With DFT (r2SCAN), we obtain for HfIn$_{2}$O$_{5}$ (P2$_{1}$/c) a cell volume per atom of 12.4 Å³ per atom. Calculations on Mg$_{8}$Bi$_{2}$Te$_{5}$ (C2) (light: 520, lifetime: 1, gap: G0W0, bands: semilocal) with AMSET (on r2SCAN's bands) yield an electron mobility in the cell of 336.0 cm² V⁻¹ s⁻¹ and a μ$_{h}$ in the photovoltaic cell of 8.5 cm² V⁻¹ s⁻¹. With DFT (r2SCAN), we obtain for NaCa5MgNi3O12 (C2) a shear modulus μ of 77 GPa and a Young's modulus E of 192 GPa. With DFT (r2SCAN), we obtain for Sn$_{2}$Ba$_{3}$As$_{4}$ (P2/m) a net magnetization of 0.00 μ_B/atom. Calculations on ScGa2AlO6 (R3) with DFT (r2SCAN) yield a bulk modulus K of 219 GPa. Calculations on TaReB4 (Pmma) with DFT (r2SCAN) yield a theoretical energy band gap of 0.00 eV. Calculations on Mn2Al5 (P63/mmc) (double counting: fixed, bands: r2scan, kelvin: 600) with r2SCAN+DMFT at 600 K with a fixed double counting, paramagnetic yield a DMFT bandgap E$_{g}$ in the PM phase of 0.0 eV, a max. long-lived local moment m$_{z}$ (DMFT, PM phase) of 1.38 μ_B and a max. local √⟨m_z²⟩ (DMFT) of 2.25 μ_B. Calculations on ZrAs$_{2}$O$_{5}$ (C2/c) with r2SCAN+rVV10 yield a theoretical energy band gap of 3.40 eV. With r2SCAN+rVV10, we obtain for the (111) face of CoF$_{2}$ (cobaltous fluoride) (Pbcn) a surface formation energy of 0.81 J/m². With r2SCAN+rVV10, we obtain for ordered In$_{0.25}$Ga$_{0.75}$Sb (P$\bar{4}$2$_{1}$m) a ΔE$_{f}$ of -0.20 eV atom⁻¹. Calculations on PdNi$_{3}$Cr$_{3}$ (Cmcm) (NSP calculation) with DFT (r2SCAN) yield a cell volume per atom of 11.4 Å³ per atom. Calculations on NbPdS3 (Pm) with r2SCAN+rVV10 yield a ΔE$_{f}$ of -0.91 eV atom⁻¹. Calculations on AlRuTi$_{2}$ (P4/mmm) with DFT (PBEsol) yield a shear modulus μ of 51.9 GPa and a Young's modulus E of 141 GPa. Calculations on VNaO$_{2}$ (R$\bar{3}$m) with r2SCAN+U yield a cell volume per atom of 10.4 Å³ per atom. Calculations on AlCuBi$_{2}$S$_{5}$ (Cmc2$_{1}$) (NSP calculation) with r2SCAN+rVV10 yield a ΔE$_{f}$ of -0.64 eV atom⁻¹. With hybrid DFT (HSE06), we obtain for Cr2V3N3 (I4/mmm) a theoretical energy band gap of 0.00 eV.